Calculated properties

At the transition-state theory on optB88-vdW//r²SCAN+rVV10 level, the reaction C6H17N2Si* → CH2* + C5H15N2Si* at a full inhibitor layer of bis(dimethylamino)dimethylsilane (bound by SiMe2(NMe2)2 → SiC6H17N2* + ½ H2; 2.0 per nm²) on bare Mo(110) (1.54 nm² cell) (remark: r2SCAN+rVV10 missed its lab check on layers' densities and losses; with estimated vibrations) shows a Arrhenius activation energy of the forward reaction (250 °C) of 0.26 eV, a log10 of the rate constant of the forward reaction in s⁻¹ (250 °C) of 10.3 and a log10 of the forward rate per site in s⁻¹, ignoring the reverse reaction (250 °C) of 10.3.

At the r²SCAN+rVV10 level, the reaction SiMe2(nOct)(NMe2) → SiMe2(nOct)* + NMe2* (SiMe2(nOct)(NMe2) = (dimethylamino)dimethyl(octyl)silane) on bare TiN(100) surface (simulation cell cross-section 1.78 nm²) (remark: this method missed its lab check on barriers) shows a transition-state energy (relative to the separated reactants) of -0.36 eV.

According to optB88-vdW//r²SCAN+rVV10, the reaction [C2H3O2]* + HfCl4 → Cl* + [C2H3O2]HfCl3* at a full inhibitor layer of acetic acid (bound by AcOH → C2H3O2* + ½ H2; 5.2 per nm²) on clean c-TaN(100), distorted (simulation cell cross-section 1.54 nm²) (remark: not checked against measurements; its electronic state is in doubt; the ideal slab's distortion is peculiar to this cell) has an activation barrier (from the adsorbed state) of 0.86 eV.

According to transition-state theory on r²SCAN+rVV10, the reaction HfCl4 → HfCl3* + Cl* at a full inhibitor layer of (dimethylamino)trimethylsilane (bound by SiMe3(NMe2) → SiMe3(NMe2)*; 0.9 per nm²) on amorphous Al2O3 slab terminated by 7.2 F per nm² (1.11 nm² surface unit cell, gas-phase pressure of 10 Pa) (remark: not checked against measurements; from a constrained structure, not a true saddle; one patch of a glass that a learned potential made; the slab has a lower form; with estimated vibrations) has a log10 of the prefactor of the reaction from the adsorbed state in s⁻¹ (250 °C) of 13.1 and a log10 of the rate constant of the reaction from the adsorbed state in s⁻¹ (250 °C) of 6.4.

According to rev-vdW-DF2//r²SCAN+rVV10, the reaction Mo(PhEt)2 → Mo(PhEt)* + PhEt (Mo(PhEt)2 = bis(ethylbenzene)molybdenum) on bare amorphous HfO2 (1.19 nm² cell) (remark: r2SCAN+rVV10 missed its lab check on barriers; a higher saddle may lie on the way; a lower path may exist; an unconfirmed saddle; one patch of a glass that a learned potential made) has a transition-state energy (relative to the separated reactants) of 0.37 eV.

According to rev-vdW-DF2//r²SCAN+rVV10, the reaction [C6H6N]* + Hf(MeCp)2Me2 → Me* + [C6H6N]Hf(MeCp)2Me* (Hf(MeCp)2Me2 = dimethylbis(methylcyclopentadienyl)hafnium) at a full inhibitor layer of aniline (bound by aniline → C6H6N* + ½ H2; 2.7 per nm²) on clean W(110) surface (simulation cell cross-section 1.48 nm²) (remark: not checked against measurements) has a transition-state energy (relative to the separated reactants) of 0.41 eV, an activation barrier (from the adsorbed state) of 1.16 eV and a reaction energy (from the separated reactants to the adsorbed products) of -0.80 eV.

At the transition-state theory on r²SCAN+rVV10 level, the reaction [C2H3O2]* + Hf(OiPr)4 → OiPr* + [C2H3O2]Hf(OiPr)3* (Hf(OiPr)4 = tetraisopropoxohafnium) at a full inhibitor layer of acetic acid (bound by AcOH → C2H3O2* + ½ H2; 6.7 per nm²) on clean Cu(111) surface (1.48 nm² surface unit cell, gas-phase pressure of 10 Pa) (remark: not checked against measurements; a lower path may exist; a product has no bond to the surface, and might desorb; with estimated vibrations) shows a log10 of the net rate per site in s⁻¹, ignoring competing reactions (150 °C) of -25.4, a log10 of the net rate per site in s⁻¹, ignoring competing reactions (250 °C) of -21.4 and a log10 of the net rate per site in s⁻¹, ignoring competing reactions (350 °C) of -18.6.

At the rev-vdW-DF2//r²SCAN+rVV10 level, the reaction Ge-H* + Ru(EtCp)2 → Ge-Ru(EtCp)* + EtCpH (Ru(EtCp)2 = bis(ethylcyclopentadienyl)ruthenium) on Si0.5Ge0.5(100), with OH on each dimer's Si and H on its Ge, on alternate sides of the row (1.22 nm² cell) (remark: not checked against measurements; one random arrangement of the alloy) shows a reaction energy (from the separated reactants to the adsorbed products) of -0.21 eV, a reaction energy (from the separated reactants to the separated products) of 1.48 eV and a desorption energy of the gaseous product of 1.70 eV.

According to transition-state theory on r²SCAN+rVV10 (no better than guessing on published processes), the initial uptake of (1-ethyl-1,4-cyclohexadiene)(ethylbenzene)ruthenium with no inhibitor on bare Ru(0001) vs. amorphous Al2O3 with 7.2 F per nm² (precursor partial pressure 10 Pa) (remark: this method missed its lab check on sticking probabilities; first steps on ideal surfaces, not a film's selectivity; one patch of a glass that a learned potential made; the slab has a lower form; this approach missed its lab check on selectivity; uptake on Ru(0001) may be too high; uptake on fluorinated Al2O3 is rough) has a log10 of the uptake rate on Ru(0001) over that on fluorinated Al2O3 (250 °C) of 13.0 and a log10 of the uptake rate on Ru(0001) over that on fluorinated Al2O3 (350 °C) of 11.4.

According to HSE06-D3(BJ)//r²SCAN+rVV10, the reaction [C6H5O3P]H* + HfCl4 → [C6H5O3P]HfCl3* + HCl at a full inhibitor layer of phenylphosphonic acid (bound by PhPO3H2 + OH* → PC6H6O3* + H2O; 3.4 per nm²) on amorphous SiO2 with 4.1 OH per 100 Å² of surface (simulation cell cross-section 1.45 nm²) (remark: not checked against measurements; a chelated product may be lower; one patch of a glass that a learned potential made; the slab has a lower form) has a reaction energy (from the separated reactants to the separated products) of 0.19 eV.

According to transition-state theory on optB88-vdW//r²SCAN+rVV10, the reaction [C4H9S]* + HfCl4 → Cl* + [C4H9S]HfCl3 at a full inhibitor layer of butanethiol (bound by BuSH → C4H9S* + ½ H2; 5.7 per nm²) on (2×2) oxygen-covered Ru(0001) surface (¼ ML in threefold hcp sites) (1.76 nm² surface unit cell, gas-phase pressure of 10 Pa) (remark: not checked against measurements; from a constrained structure, not a true saddle; the top may be a constrained point on the way into the layer; with estimated vibrations) has a log10 of the net rate per site in s⁻¹, ignoring competing reactions (150 °C) of -28.8, a log10 of the net rate per site in s⁻¹, ignoring competing reactions (250 °C) of -23.4 and a log10 of the net rate per site in s⁻¹, ignoring competing reactions (350 °C) of -19.7.

According to transition-state theory on HSE06-D3(BJ)//r²SCAN+rVV10, tricarbonyl(trimethylenemethane)ruthenium adsorbed on a full inhibitor layer of pinacolborane (bound by HBpin + H* → BC6H12O2* + H2; 1.7 per nm²) on a-Si3N4 surface bearing 4.3 NH2 groups and 4.3 NH groups per nm² (simulation cell cross-section 1.16 nm²) (remark: not checked against measurements; one patch of a glass that a learned potential made; the slab has a lower form; with estimated vibrations) has a log10 of the rate constant of molecular desorption in s⁻¹ (150 °C) of 12.1.

According to transition-state theory on HSE06-D3(BJ)//r²SCAN+rVV10, the reaction Ru(tmm)(CO)3 → C7H5O3Ru* + H* (by C-H scission, and then H2O leaves to the gas; Ru(tmm)(CO)3 = tricarbonyl(trimethylenemethane)ruthenium) at a full inhibitor layer of aniline (bound by aniline + OH* → C6H6N* + H2O; 3.6 per nm²), less one molecule per cell, on native oxide of Co metal (wurtzite CoO(0001) model, 5.7 bridging OH groups per nm²) (1.40 nm² surface unit cell, gas-phase pressure of 10 Pa) (remark: not checked against measurements; other bonds change too; with estimated vibrations) has a Arrhenius activation energy of desorption of the gaseous product (250 °C) of 0.56 eV and a log10 of the rate constant of desorption of the gaseous product in s⁻¹ (250 °C) of 11.4.

At the ωB97M-V//r²SCAN+rVV10 level, the reaction Ru(PhEt)(Et-chd) → Ru(PhEt)* + Et-chd (with further changes of bonds; Ru(PhEt)(Et-chd) = (1-ethyl-1,4-cyclohexadiene)(ethylbenzene)ruthenium) on 4H-SiC(0001) surface with one OH group bonded to each topmost Si (simulation cell cross-section 0.98 nm²) (remark: not checked against measurements; on the hexagonally stacked one of this polytype's two terraces; other bonds change too) shows a reaction energy (from the separated reactants to the separated products) of 1.69 eV.

According to rev-vdW-DF2//r²SCAN+rVV10, the reaction O-H* + Ru(EtCp)(dmpd) → O-Ru(EtCp)* + Hdmpd (Ru(EtCp)(dmpd) = (2,4-dimethylpentadienyl)(ethylcyclopentadienyl)ruthenium) on amorphous TiO2 with 4.1 OH per 100 Å² of surface (simulation cell cross-section 1.46 nm²) (remark: not checked against measurements; one patch of a glass that a learned potential made) has a reaction energy (from the separated reactants to the separated products, with the surface annealed) of 0.33 eV.

According to transition-state theory on r²SCAN+rVV10 (no better than guessing on published processes), the initial uptake of (2,4-dimethylpentadienyl)(ethylcyclopentadienyl)ruthenium with no inhibitor on bare Ru(0001) vs. a-Ta2O5 (4.7 OH/nm²) (precursor partial pressure 10 Pa) (remark: this method missed its lab check on sticking probabilities; first steps on ideal surfaces, not a film's selectivity; one patch of a glass that a learned potential made; the limits are for a further step that takes 1 s or no time; the slab has a lower form; this approach missed its lab check on selectivity; uptake on Ru(0001) may be too high; uptake on Ta2O5 may be too low) has a upper limit of log10 of the uptake rate on Ru(0001) over that on Ta2O5 (150 °C) of 8.3.

According to transition-state theory on HSE06-D3(BJ)//r²SCAN+rVV10, the reaction Ru(dmpd)* + H2 → RuH* + Hdmpd on Cu2O(100) with 5.6 bridging OH per nm² (a model of copper's native oxide), carrying the product of O-H* + Ru(dmpd)2 → O-Ru(dmpd)* + Hdmpd (1.43 nm² surface unit cell, gas-phase pressure of 10 Pa) (remark: not checked against measurements; a spin crossing wasn't calculated; the precursor's own reaction is doubtful; the reference surface relaxed to a lower form) has a log10 of the reverse rate constant in s⁻¹ (250 °C) of 10.9.

At the transition-state theory on rev-vdW-DF2//r²SCAN+rVV10 level, the reaction C2H3O2* + H2O → AcOH + OH* at a full inhibitor layer of acetic acid (bound by AcOH → C2H3O2* + ½ H2; 7.2 per nm²) on clean Pt(111) surface (1.67 nm² surface unit cell, gas-phase pressure of 10 Pa) (remark: r2SCAN+rVV10 missed its lab check on layers' densities and losses; a higher saddle may lie on the way; includes a rearrangement of the surface) shows a Arrhenius activation energy of the reaction from the adsorbed state (250 °C) of 0.67 eV and a log10 of the rate constant of the reaction from the adsorbed state in s⁻¹ (250 °C) of 5.6.

At the transition-state theory on rev-vdW-DF2//r²SCAN+rVV10 level, the reaction O-H* + Ru(EtCp)(dmpd) → O-Ru(EtCp)* + Hdmpd (Ru(EtCp)(dmpd) = (2,4-dimethylpentadienyl)(ethylcyclopentadienyl)ruthenium) on model native oxide of Mo: a-MoO3, 4.1 OH nm⁻² (1.46 nm² surface unit cell, gas-phase pressure of 10 Pa) (remark: this method missed its lab check on sticking probabilities; an electron probably moves on adsorption; an upper limit; from a constrained structure, not a true saddle; its electronic state is in doubt; one patch of a glass that a learned potential made; the adsorbed molecule is an ion; with estimated vibrations) shows a log10 of the net rate per site in s⁻¹, ignoring competing reactions (150 °C) of -0.8, a log10 of the net rate per site in s⁻¹, ignoring competing reactions (250 °C) of 0.2, a log10 of the net rate per site in s⁻¹, ignoring competing reactions (350 °C) of 0.2 and a log10 of the net rate per site in s⁻¹, ignoring competing reactions (450 °C) of 0.1.

According to r²SCAN+rVV10, the reaction Hf(NMe2)4 → Hf(NMe2)3* + NMe2* (Hf(NMe2)4 = tetrakis(dimethylamido)hafnium) at a full inhibitor layer of butanethiol (bound by BuSH → C4H9S* + ½ H2; 6.5 per nm²) on bare NiAl(110) (0.92 nm² cell) (remark: a surface atom is drawn up, over an unknown barrier; an inhibitor lifts off the surface, over an unknown barrier; an unconfirmed saddle; includes a rearrangement of the surface) has a reacting Hf-N distance at the transition state of 2.82 Å and a reacting N-Ni distance at the transition state of 1.80 Å.

At the transition-state theory on r²SCAN+rVV10 level, the reaction Ru(acac)2(CO)2 → RuC12H14O6* (in which its C bonds to the surface's O; Ru(acac)2(CO)2 = bis(acetylacetonato)dicarbonylruthenium) on hydroxylated (-111) surface of monoclinic ZrO2, with 4.5 bridging OH groups per nm² (1.33 nm² surface unit cell, gas-phase pressure of 10 Pa) (remark: this method missed its lab check on sticking probabilities; crowded by its periodic images; includes a rearrangement of the surface; the adsorbed molecule has a nearly broken bond; the saddle may be that of another motion; with estimated vibrations) shows a log10 of the prefactor of the reaction from the adsorbed state in s⁻¹ (250 °C) of 14.0 and a log10 of the rate constant of the reaction from the adsorbed state in s⁻¹ (250 °C) of -12.2.

According to transition-state theory on optB88-vdW//r²SCAN+rVV10 (no better than guessing on published processes), the initial uptake of (cyclopentadienyl)tris(dimethylamido)hafnium with no inhibitor on bare NiAl(110) vs. a-SiO2, σ(OH) = 4.1 nm⁻² (precursor partial pressure 10 Pa) (remark: r2SCAN+rVV10 missed its lab check on sticking probabilities; first steps on ideal surfaces, not a film's selectivity; one patch of a glass that a learned potential made; the limits are for a further step that takes 1 s or no time; the slab has a lower form; this approach missed its lab check on selectivity; uptake on NiAl(110) may be too high) has a lower limit of log10 of the uptake rate on NiAl(110) over that on SiO2 (150 °C) of -6.9, a lower limit of log10 of the uptake rate on NiAl(110) over that on SiO2 (250 °C) of -7.1, a lower limit of log10 of the uptake rate on NiAl(110) over that on SiO2 (350 °C) of -7.2, a upper limit of log10 of the uptake rate on NiAl(110) over that on SiO2 (150 °C) of -1.1, a upper limit of log10 of the uptake rate on NiAl(110) over that on SiO2 (250 °C) of -2.8 and a upper limit of log10 of the uptake rate on NiAl(110) over that on SiO2 (350 °C) of -3.9.

According to rev-vdW-DF2//r²SCAN+rVV10, MoO2Cl2 adsorbed on hydroxyl-covered hexagonal La2O3(0001) (OH coverage 10.0 nm⁻²) (simulation cell cross-section 1.20 nm²) (remark: not checked against measurements; includes a surface proton's move; the slab has a lower form; the surface has many forms, and lower ones may exist) has a molecular adsorption energy (negative if bound) of -2.77 eV.

At the transition-state theory on ωB97M-V//r²SCAN+rVV10 level, tricarbonyl(trimethylenemethane)ruthenium adsorbed on a full inhibitor layer of butylphosphonic acid (bound by BuPO3H2 + OH* → PC4H10O3* + H2O; 4.7 per nm²) on amorphous Ta2O5 with 4.7 OH per 100 Å² of surface (1.27 nm² surface unit cell, gas-phase pressure of 10 Pa) (remark: not checked against measurements; one patch of a glass that a learned potential made; the slab has a lower form; with estimated vibrations) shows a log10 of the equilibrium fractional coverage by the intact molecule, ignoring reactions (250 °C) of -8.4.